Crystal & Symmetry & System & Method & Remark & Result & measured \\
\hline
orthorhombic hafnium oxide & Pca2$_{1}$, #29 & -2% (001) biaxial strain & GGA-PBEsol & - & lattice constant a 5.100 Å; lattice constant b 4.898 Å; lattice constant c 5.090 Å; density 10.99 g/cm³; mean distance to the nearest neighbour 2.037 Å; shortest distance from Hf to its first shell of neighbours 2.007 Å & unstrained HfO2 (tetragonal, P42/nmc): density 10 g/cm³ (high-temperature form) \\
orthorhombic Ba$_{4}$Cr$_{3}$HfO$_{12}$ & Cmmm, #65 & - & PBE+U & - & energy of formation -2.84 eV/atom & - \\
RbC8 & P6/mmm & -1% biaxial strain in the (0001) plane & r2SCAN+D4 & - & density of states within about 0.2 eV of the Fermi level 0.224 states/eV per atom & - \\
Sc2GeSiO7 & Cm & - & GGA-PBE & - & energy of formation -2.85 eV/atom & - \\
Hf3MoN4 & Cmmm & - & SCAN & doubtful: it includes the strain energy of another functional's geometry & energy of formation -1.59 eV/atom & - \\
orthorhombic NbSi$_{4}$Ti & Amm2, #38 & - & GGA-PBE & doubtful: it includes the strain energy of another functional's geometry & energy of formation -0.47 eV/atom & - \\
rhombohedral BSi$_{2}$V & R3m, #160 & pressurized to 8 GPa & WC & - & density of states within about 0.2 eV of the Fermi level 0.440 states/eV per atom; mean Fermi velocity 4.712 10⁵ m/s & - \\
tetragonal ordered Sn$_{0.25}$Si$_{0.25}$Ge$_{0.5}$ & P$\bar{4}$m2, #115 & [100] axis strained uniaxially by -3% & DFT-LDA & - & volume 23.7 Å³/atom & - \\